Calculated properties

hybrid DFT (HSE06) predicts that a Si monovacancy near the interface between Si3N4 and Si(111) (0.7 Å on the Si side of interface 1, site with 1 N and 3 Si bonded neighbours) (remark: one site in one model; a metastable level; a nearby site is lower; a lower state of another sort isn't counted; the defect moves or rebonds away from this site; includes a wider rearrangement of the stack; this method missed its lab check) has a transition level above valence band of Si (+2/0) of 0.48 eV.
RPBE//rev-vdW-DF2 gives the reaction Al(CH3CH(CH2)CH3)3Cl* + NiCl* → Al(CH3CH(CH2)CH3)2Cl* + Ni(CH3CH(CH2)CH3)Cl* on Al-terminated Ni2Al3(10-11) (remark: the saddle is only one stage's, and another may be higher; DFT didn't follow the whole path; the saddle is mainly another motion than the bond's breaking) an activation barrier from the separately adsorbed reactants of 0.80 eV.
r²SCAN+rVV10 predicts that monoclinic (P21/c) HfO2 with Sn on 6.25% of the cation sites (clamped to the polar phase's (001) plane at 0% biaxial strain, in its own lowest orientation, one quasi-random Hf30Sn2O64 cell) (remark: not checked against measurements) has a shortest edge of the pseudocubic cell of 5.015 Å, a middle edge of the pseudocubic cell of 5.235 Å and a longest edge of the pseudocubic cell of 5.243 Å.
r²SCAN on PBEsol geometries gives randomly placed F atoms on Ir sites in IrAl (Pm-3m) (11.8 per 100 lattice sites, or 24% of the Ir sites) (remark: the lattice partly rebuilt itself on relaxing; not fully relaxed) a rough share of the projected density of states at the Fermi level (on Ir) of 87 %, a rough share of the projected density of states at the Fermi level (on Al) of 10 % and a rough share of the projected density of states at the Fermi level (on F) of 3 %.
HSE06 on r²SCAN geometries gives a Ga atom (bonded to 4 O; 3.90 Å from the defect) at an O vacancy (charge +2; the missing O was bonded to 4 In; nearest metals In at 2.0 Å, In at 2.6 Å, In at 2.6 Å, In at 2.7 Å and In at 3.6 Å) in amorphous In-Ga-Zn oxide (In:Ga:Zn = 4:1:1) (remark: such values missed their lab check; a learned potential made the glass; includes a lasting rearrangement of the glass) a quadrupole coupling C_Q of ⁷¹Ga of 7.7 MHz.
rev-vdW-DF2 gives the reaction vtms* → Si(CH3)3* + CH2CH* on Al/Cu-terminated η2-CuAl(001) (axes b < c < a) (vtms: vinyltrimethylsilane, SiC5H12) (remark: this method missed its lab check) an activation barrier from the adsorbed reactant of 1.68 eV and an energy of the transition state relative to the gas-phase reactant of 0.01 eV.
PBEsol ΔSCF on r²SCAN+rVV10 geometries predicts that a B atom (bonded to 3 F, and to F of the surface) of intact adsorbed BF3 on fluorinated monoclinic HfO2(-111), with 18.3 F per nm² (coverage 0.76 per nm²) (remark: its lab check passed, but had no case like this; the surface is metastable, as it has a lower form; a bond of the surface opens) has a core-level B 1s binding energy (from the vacuum level of the adsorbate-free surface, calibrated to one measured line) of 201.32 eV.
r²SCAN+rVV10 predicts that the reaction Ge-Se + H2 → Ge-H + H-Se of one molecule with one Ge-Se bond in amorphous phase of GeSe2 (initial state with the molecule next to one 2.53 Å bond chosen for a low-lying TS, where the attacked Ge has 3 Se neighbors and the leaving Se has 2 Ge, at 89° to that bond) (remark: a learned potential made the glass) has a Bader charge of the attacked Ge of 0.69 e, a Bader charge of the leaving Se of -0.55 e, a Bader charge of the molecule's attacking H of -0.04 e and a Bader charge of the transferred H of 0.01 e.
rev-vdW-DF2 gives an ordered monolayer of the thiol C11H25NS (R-SH → RS* + ½ H2, R = 11-aminoundecyl) on bare (111)-oriented platinum surface (remark: not checked against measurements; a small difference, which magnifies errors) a reaction energy per added molecule (on going from 3.75 to 4.28 per nm², negative if favourable) of -1.9 eV and a reaction energy per added molecule (on going from 4.28 to 5.00 per nm², negative if favourable) of -1.6 eV.
HSE06 ΔSCF on r²SCAN+rVV10 geometries predicts that a surface Ga atom (bonded to 3 O, and to Cl of the adsorbate; 0.1 Å below the adsorbate-free surface's top heavy atom) beside reacted Cl2 (split into Cl (on O) and Cl (on Ga)) on clean β-Ga2O3(010) slab (coverage 0.73 × 10¹⁴ cm⁻²) (remark: its lab check passed, but had no case like this; the surface is metastable, as it has a lower form; its calibration, in a metal, may not carry over; other products may be lower) has a core-level Ga 2p3/2 binding energy (from the vacuum level of the adsorbate-free surface, calibrated to one measured line) of 1123.41 eV.
optB86b-vdW on r²SCAN geometries predicts that vacancy-mediated migration of Na in vanadium aluminium carbide (P63/mmc, hexagonal) (Al-site substitutional–vacancy pair, vacancy also on the Al site) (remark: the same calculation in r2SCAN missed its lab check; diffusion in real samples may be far faster) has an activation energy of diffusion with equilibrium vacancies (against bulk Al) of 3.72 eV.
r²SCAN+rVV10//rev-vdW-DF2 gives the decomposition of surface-bound MoOCl3 to surface-bound MoOCl2 and Cl on Mo(110) with 10.7 coadsorbed CO per nm² (periodic surface cell of 1.12 square nanometres) (remark: the same calculation in rev-vdW-DF2 missed its lab check on clean surfaces' barriers; the saddle has no imaginary mode on a rigid slab; the top lies below the separated reactants or products) an energy of the transition state relative to the gas-phase reactant of -1.62 eV and an energy of the transition state less that on the clean surface, both relative to the gas of 3.95 eV.
PBEsol on HSE06 geometries gives interstitial N in wurtzite ZnO (P63mc) (charge 0, spin 1/2, about Cs symmetry, nucleus: Zn with 1 N at 1.93 Å and 3 O at 1.96 to 1.97 Å, 1.93 Å from the atom with the most spin) (remark: the isotropic part lacks core polarization) an isotropic ⁶⁷Zn hyperfine coupling a of -24.5 MHz and an axial ⁶⁷Zn hyperfine coupling b (A∥ = a + 2b) of -1.66 MHz.
PBEsol ΔSCF on HSE06 geometries gives a C atom (bonded to 2 C at 1.64 to 1.65 Å and 1 Si at 1.82 Å; 0.7 Å from the defect's centre; 1.2 Å into the 4H-SiC from the interface) at a Si vacancy (charge -2; 0.7 Å into the 4H-SiC from the interface) in a stack of SiO2/4H-SiC(11-20) (remark: atoms' shifts narrowly missed their lab check; one small model of the interface; atoms move off their sites; not converged with the cell's size) a core-level C 1s binding-energy shift (relative to the mean line inside the 4H-SiC without the defect) of 0.70 eV, an initial-state part of the C 1s shift (relative to the mean line inside the 4H-SiC without the defect) of 0.90 eV and a final-state (screening) part of the C 1s shift (relative to the mean line inside the 4H-SiC without the defect) of -0.20 eV.
DFT (r2SCAN) predicts that an O atom (bonded to 2 Ga and 1 Zn; 2.88 Å from the defect) at an O vacancy (charge 0; the missing O was bonded to 3 Ga and 1 Zn; nearest metals Ga at 1.6 Å, Ga at 1.7 Å, Ga at 2.1 Å, Zn at 2.4 Å and Ga at 3.1 Å) in amorphous gallium-zinc oxide (1:2 Ga:Zn) (remark: not checked against measurements; a learned potential made the glass; with the core hole its sign may differ) has an initial-state O 1s binding-energy shift (relative to its element's mean in the defect-free film) of -0.06 eV and an initial-state O 1s binding-energy shift (relative to the same atom without the defect) of -0.22 eV.
harmonic transition-state theory on r²SCAN+rVV10//rev-vdW-DF2 gives the cleavage of SiH2I2* into SiHI2* and H* on the (100) face of Co/Si-terminated CoSi predosed with 3.2 Me-amd per square nanometre (1.56 nm² cell, Me-amd: N,N'-dimethylacetamidinate) (remark: the same calculation in rev-vdW-DF2 missed its lab check on clean surfaces' barriers; it may split as it lands; the layer has a lower arrangement that the search missed; the barrier may be too low, as DFT didn't follow the whole path; the slab's lower magnetic state isn't used) a log10 of the forward rate constant in s⁻¹ (200 °C) of 9.6, a log10 of the forward rate constant in s⁻¹ (300 °C) of 10.1 and a log10 of the forward rate constant in s⁻¹ (400 °C) of 10.4.
r²SCAN with a full core hole gives an O atom (of a hydroxyl; neighbours Ga at 1.89 Å (which has 4 O), Ga at 1.89 Å (4 O); H at 1.048 Å; 1.05 Å from the defect) at interstitial H (charge +1; as a hydroxyl; nearest metals Ga at 2.2 Å, Ga at 2.3 Å, Ga at 2.6 Å, Ga at 2.8 Å and Ga at 3.4 Å) in amorphous gallium-zinc oxide (2:1 Ga:Zn) (remark: such values missed their lab check; a learned potential made the glass) a shift of the onset of the O K-edge absorption (relative to the same atom without the defect) of 1.25 eV and a shift of the centroid of the O K-edge absorption (relative to the same atom without the defect) of 0.98 eV.
hybrid DFT (HSE06) gives V,N-codoped t-ZrO2 (P42/nmc) with 3.12% V on the cation sublattice and 1.56% N on the anion sublattice (stress-free, Zr31VO63N SQS supercell, one configuration) (remark: not checked against measurements) a shortest edge of the pseudocubic cell of 5.072 Å, a middle edge of the pseudocubic cell of 5.072 Å and a longest edge of the pseudocubic cell of 5.203 Å.
DD-PBE0 on HSE06 geometries gives a Mo atom occupying an In lattice site in bixbyite diindium trioxide (charge +2, spin 1/2, on the In site with 6 O at a mean 2.19 Å, about C2 symmetry, nucleus: In with 6 O at 2.14 to 2.42 Å, 3.43 Å from the atom with the most spin, mean of 2 alike) a quadrupole coupling eQVzz/h of ¹¹⁵In of 216 MHz and a net spin on the atom (in its Voronoi cell) of 0.003 electrons.
ωB97M-V//r²SCAN+rVV10 gives the reaction O-H* + InMe3 → O-InMe2* + CH4 (first ligand exchange) on α-quartz SiO2(0001) with 9.7 geminal silanols per nm² (1.44 nm² cell) (remark: not checked against measurements) an adsorption energy before reaction (negative if bound) of -0.74 eV, a reaction energy (from the separated reactants to the separated products) of -1.98 eV, a reaction energy (from the separated reactants to the adsorbed products, before desorption) of -2.14 eV and a desorption energy of the gaseous product of 0.17 eV.
hybrid DFT (HSE06) gives an O vacancy with 2 N in place of 2 O beside it near the interface of amorphous SiO2 on amorphous InGaZnO4 (1.6 Å into the amorphous SiO2 from interface 1) (remark: one site in one model; includes a wider rearrangement of the stack; this method missed its lab check) a transition level above valence band of amorphous InGaZnO4 (+3/+1) of 1.95 eV and a transition level above valence band of amorphous InGaZnO4 (+1/0) of 2.17 eV.
hybrid DFT (HSE06) predicts that a pair made of a N atom occupying an O lattice site and a Sc atom occupying a Hf lattice site in ordered Hf0.5Zr0.5O2 (Pc, monoclinic) (ferroelectric orthorhombic phase with alternating (001) planes of Hf and Zr, q = +3, S = 1/2, at the O site neighboring 2 Hf and 1 Zr at 2.11 Å on average, near-C1 symmetry) has a net spin on all the Hf atoms of 0.00 electrons, a net spin on all the N atoms of 0.57 electrons, a net spin on all the O atoms of 0.40 electrons, a net spin on all the Sc atoms of 0.01 electrons and a net spin on all the Zr atoms of 0.01 electrons.
DFT (r2SCAN) predicts that germanium(II) telluride (R3m, rhombohedral) (polar rhombohedral phase, (0001)[-12-10] shear, remaining stresses relaxed) (remark: not checked against measurements; the functionals may not fail in the same way; the crystal gives way abruptly) has an engineering shear strain at the peak stress of 5.7 %.
rev-vdW-DF2 gives an ordered monolayer of the thiol C4H10S (R-SH → RS* + ½ H2, R = butyl) on uncoated W2N(001) in the tetragonal β-Mo2N structure type (coverage 3.64 molecules nm⁻², 2 per surface cell) a number of gauche bonds in the tails of 0 per cell, a mean number of bonds to the surface of 3 per molecule and a mean bond length from the molecule's S to the surface's W of 2.73 Å.
r²SCAN+rVV10 predicts that polar orthorhombic (Pca21) Hf0.5Zr0.5O2 with Sn on 6.25% of the cation sites (clamped to the polar phase's (001) plane at 0% biaxial strain, in its own lowest orientation, one quasi-random Hf15Zr15Sn2O64 cell) has a mean Bader charge of Sn of 2.60 e, a mean Bader charge of Hf of 2.73 e, a mean Bader charge of Zr of 2.69 e and a mean Bader charge of O of -1.35 e.
ωB97M-V/SMD//B3LYP-D4 gives hydrolysis of the Ge–Si bond in the SiGe cluster model GeH2(SiH3)-SiH3 by H2O in aqueous solution (model with 4 extra explicit waters, reacting directly in pure water without forming an adduct) (remark: this method missed its lab check; in ωB97M-V/SMD it lies below a neighboring minimum, so is no barrier from that side) a Gibbs energy of the second transition state relative to the separated reactants (Ge-O breaks and H transfer, 25 °C) of 174.6 kJ/mol.
r²SCAN ΔSCF on r²SCAN+rVV10 geometries gives an O atom (bonded to Ru, and to Ga and In of the surface) of intact adsorbed RuO4 on bare In0.5Ga0.5As (110) substrate (coverage 0.69 × 10¹⁴ cm⁻²) (remark: not checked against measurements; the alloy is an ordered stand-in; a bond of the surface opens; less sure, as electrons probably drifted into a level that the hole pulls down) a core-level O 1s binding-energy shift (relative to O bonded to Ru in gaseous RuO4) of -4.12 eV and a final-state (screening) part of the O 1s shift (relative to O bonded to Ru in gaseous RuO4) of -2.33 eV.
HSE06 on r²SCAN geometries predicts that an O atom (neighbours Zn at 1.92 Å (which has 4 O), Zn at 1.93 Å (4 O), In at 2.06 Å (5 O), Zn at 2.32 Å (4 O); 3.52 Å from the defect) at an O vacancy (charge +2; the missing O was bonded to 2 In and 1 Zn; nearest metals In at 2.4 Å, In at 2.4 Å, Zn at 2.7 Å, Zn at 3.0 Å and Zn at 3.4 Å) in amorphous indium-zinc oxide (1:3 In:Zn) (remark: such values missed their lab check; a learned potential made the glass) has a quadrupole coupling C_Q of ¹⁷O of 2.58 MHz and a field-gradient asymmetry η of 0.77.
rev-vdW-DF2 gives CO adsorbed on Si-terminated tetragonal MoSi2(112) precovered with 9.7 CO per nm² (periodic surface cell of 1.24 square nanometres) (remark: this method missed its lab check on clean surfaces; the surface itself rearranges; the layer rearranges into a lower form than its reference; the layer has a lower arrangement that the search missed; may include a further rebuilding of the surface) an adsorption energy (negative if bound) of 0.33 eV and a change in adsorption energy from the clean surface (positive if weaker) of 1.09 eV.
TASK on r²SCAN geometries predicts that AlSb (space group F-43m) doped with 5.4×10²⁰ cm⁻³ Cd occupying 3.12% of the Al sublattice (periodically repeated neutral impurity, at the pure host's r2SCAN+rVV10 lattice constants, SOC not included) (remark: the same calculation in HSE06 missed its lab check) has an optical effective mass of the holes of 0.423 m_e and a unscreened plasma energy of 1.32 eV.
ωB97X-D3(BJ) gives the pre-reactive complex for the protonolysis reaction YCl3 + H2O2 → Y(OOH)Cl2 + HCl in the gas phase (singlet spin state) a Y-Cl distance (bond that the reaction breaks) of 2.48 Å, a Y-Cl Mayer bond order (bond that the reaction breaks) of 0.90, a H-O distance (bond that the reaction breaks) of 0.98 Å, a H-O Mayer bond order (bond that the reaction breaks) of 0.92, a Y-O distance (bond that the reaction forms) of 2.42 Å and a Y-O Mayer bond order (bond that the reaction forms) of 0.39.
DFT (r2SCAN) gives an interstitial N atom in rhombohedral perovskite lanthanum aluminium oxide a Bader charge of the N atom (defect charge +3) of 0.31 e, a Bader charge of the N atom (defect charge +2) of 0.10 e, a Bader charge of the N atom (defect charge +1) of -0.21 e, a Bader charge of the N atom (defect charge 0) of -0.69 e and a Bader charge of the N atom (defect charge -1) of -1.12 e.